{"compound": "monoclinic ZrO2", "space_group": "P21/c", "system": "Ag on Zr's site, charge -2, spin 1/2, about C1 symmetry, nucleus: Zr with 7 O at 1.97 to 2.28 Å, 3.84 Å from the atom with the most spin", "method": "HSE06", "remark": "hardly checked against measurements for such a metal; the isotropic part lacks core polarization", "b(⁹¹Zr) (axial hf coupling, A∥ = a + 2b) [MHz]": -1.22}
{"compound": "HfZrO4", "space_group": "Pc", "system": "W on Hf's site, polar orthorhombic phase, Hf and Zr in alternate (001) planes, charge +1, spin 1/2, about C1 symmetry, nucleus: Zr with 7 O at 2.02 to 2.27 Å, 3.42 Å from the atom with the most spin", "method": "PBEsol on HSE06 geometries", "remark": "hardly checked against measurements for such a metal; the isotropic part lacks core polarization", "b(⁹¹Zr) (axial hf coupling, A∥ = a + 2b) [MHz]": -0.89}